2H-MoTe₂ (P63/mmc) substitutionally doped with tantalum to 5.4×10²⁰ cm⁻³ (4.17% of the molybdenum sites), layered bulk crystal, periodic neutral dopants, pristine r2SCAN+rVV10 cell, no SOC; TASK on r²SCAN+rVV10 geometries (remark: not checked against measurements; the sampled k-points may miss some valleys); Fermi level below the valence band edge: 0.103 eV; Fermi level below the conduction band edge: 1.164 eV
InAlP₂ (P-4m2) with a substitutional Zn concentration of 3.4×10²⁰/cm³ (3.12% of In lattice sites), ordered alloy, periodic dopants in charge state q = 0, undoped lattice parameters from r2SCAN, w/o SOC; LAK on r²SCAN geometries (remark: not checked against measurements); Fermi level below the valence band edge (undoped host with as many holes in jellium): 0.141 eV
Mn-doped InAs (F-43m, 5.6×10²⁰ cm⁻³, 3.12% of In sites substituted), regular array of uncharged dopant atoms, r2SCAN+rVV10-optimized cell of the undoped host, spin-orbit effects omitted; LAK on r²SCAN geometries (remark: not checked against measurements); Fermi level below the valence band edge (undoped host with as many holes in jellium): 0.175 eV
Be-doped GaAlAs₂ (P-4m2, 1.4×10²¹ cm⁻³, 12.5% of Ga sites substituted), ordered alloy, periodic dopants in charge state q = 0, undoped lattice parameters from r2SCAN, w/o SOC; TASK on r²SCAN geometries (remark: not checked against measurements); Fermi level below the valence band edge (undoped host with as many holes in rigid bands): 0.296 eV; density of states at the Fermi level (undoped host with as many holes in rigid bands): 7.4e+21 per eV per cm³
P-doped CdTe (F-43m, 9.0×10²⁰ cm⁻³, 6.25% of Te sites substituted), regular array of uncharged dopant atoms, r2SCAN+rVV10-optimized cell of the undoped host, spin-orbit effects omitted; r2SCAN (remark: not checked against measurements); Fermi level below the valence band edge (undoped host with as many holes in rigid bands): 0.198 eV; density of states at the Fermi level (undoped host with as many holes in rigid bands): 7.1e+21 per eV per cm³
AlP (F-43m) with Mg on 1.56% of the Al sites (3.8×10²⁰ cm⁻³), periodic array of neutral dopants, at the undoped r2SCAN lattice, no spin-orbit coupling; LAK on r²SCAN geometries (remark: not checked against measurements); Fermi level below the valence band edge (undoped host with as many holes in jellium): 0.080 eV
SiGe (F-43m) at 6.25% Be occupancy of the Si site (1.5×10²¹ Be atoms per cm³), ordered alloy, periodic dopants in charge state q = 0, undoped lattice parameters from r2SCAN, w/o SOC; r2SCAN (remark: not checked against measurements); Fermi level below the valence band edge (undoped host with as many holes in jellium): 0.668 eV
BAs (F-43m) at 3.12% Ge occupancy of the As site (1.1×10²¹ Ge atoms per cm³), neutral dopants on a regular lattice, r2SCAN cell of the dopant-free crystal, SOC off; TASK on r²SCAN geometries (remark: not checked against measurements); Fermi level below the valence band edge: 0.427 eV; Fermi level below the conduction band edge: 1.933 eV
InSb (F-43m) with Cd on 3.12% of the In sites (4.5×10²⁰ cm⁻³), periodic array of neutral dopants, at the undoped r2SCAN+rVV10 lattice, no spin-orbit coupling; HSE06 on r²SCAN geometries (remark: not checked against measurements); Fermi level below the valence band edge (undoped host with as many holes in rigid bands): 0.203 eV; density of states at the Fermi level (undoped host with as many holes in rigid bands): 3.5e+21 per eV per cm³
2H-MoS2 (P63/mmc) with Ti on 12.5% of the Mo sites (2.3×10²¹ cm⁻³), bulk layered crystal, periodic array of neutral dopants, at the undoped r2SCAN+rVV10 lattice, no spin-orbit coupling; LAK on r²SCAN+rVV10 geometries (remark: not checked against measurements); Fermi level below the valence band edge (undoped host with as many holes in rigid bands): 0.895 eV; density of states at the Fermi level (undoped host with as many holes in rigid bands): 1.8e+22 per eV per cm³